Computed values

Crystal, Symmetry, Case, Functional, Remark, Result
monoclinic Ga2O3, -, "complex formed by calcium substituting for gallium and a gallium monovacancy, occupying the Ga(4 O, mean 1.84 Å) and Ga(6 O, mean 2.00 Å) sites, net magnetization 2 μB in charge state +2 and 1 μB in charge state +1, metastable configuration in charge states +2 and +1", r²SCAN, one charge is never the lowest (negative U); the same atoms are lower as another defect; may be a broken-symmetry spin state; one charge would lose its carrier to a band; such energies were too low in their lab check, vertical photoluminescence energy for electron capture at charge +2 3.00 eV
monoclinic ZrO2, P21/c, "Cu on Zr's site, net spin 1 μB at charge 0 and 0 μB at charge -1", DD-r2SCAN, the spin is unsure; a lower electronic state was found; the host also self-traps holes; such values missed their lab check, "vertical optical emission energy, defect to valence band, charge -1 before capture 0.20 eV; vertical valence-band-to-defect transition energy, initial charge 0 3.01 eV"
o-HfO2, "Pca21, orthorhombic", "oxygen interstitial, total magnetization (μB): 1 for q = +1, 0 for q = 0", DD-r2SCAN, one charge is never the lowest (negative U); such values missed their lab check, "vertical photoluminescence energy for electron capture at charge +1 4.33 eV; vertical electron photoionization energy of the defect in charge state 0 6.87 eV; vertical valence-band-to-defect transition energy, initial charge +1 2.55 eV"
C, "Fd-3m, cubic", "complex formed by a lattice vacancy and hydrogen in an interstitial position, total magnetization (μB): 1 for q = 0, 2 for q = -1", r²SCAN, may be a broken-symmetry spin state; such energies were too low in their lab check, "vertical photoluminescence energy for electron capture at charge 0 2.36 eV; vertical electron photoionization energy of the defect in charge state -1 2.56 eV; vertical optical emission energy, defect to valence band, charge -1 before capture 1.80 eV; vertical valence-band-to-defect transition energy, initial charge 0 2.00 eV"
GaN, -, "complex formed by iron substituting for gallium and a nitrogen interstitial, total magnetization (μB): 4 for q = +2, 3 for q = +1", r²SCAN, the spin is unsure; may be a broken-symmetry spin state; one charge would lose its carrier to a band; such energies were too low in their lab check, "vertical photoluminescence energy for electron capture at charge +2 1.79 eV; vertical valence-band-to-defect transition energy, initial charge +2 0.57 eV"
anatase (TiO2), -, "yttrium substituting for titanium, total magnetization (μB): 2 for q = +1, 1 for q = 0", r²SCAN, the same atoms are lower as another defect; such energies were too low in their lab check, vertical photoluminescence energy for electron capture at charge +1 1.21 eV
hexagonal La2O3, "P-3m1, trigonal", "nickel substituting for lanthanum, total magnetization (μB): 5 for q = +2, 4 for q = +1", HISS, the same atoms are lower as another defect; the spin is unsure; such values missed their lab check, vertical photoluminescence energy for electron capture at charge +2 3.50 eV; vertical electron photoionization energy of the defect in charge state +1 5.88 eV
Si, -, "complex formed by an aluminum substitutional and chromium in an interstitial position, total magnetization (μB): 4 for q = +1, 5 for q = 0", HSE, such energies were too low in their lab check, "vertical photoluminescence energy for electron capture at charge +1 0.79 eV; vertical electron photoionization energy of the defect in charge state 0 0.93 eV; vertical optical emission energy, defect to valence band, charge 0 before capture 0.22 eV; vertical valence-band-to-defect transition energy, initial charge +1 0.35 eV"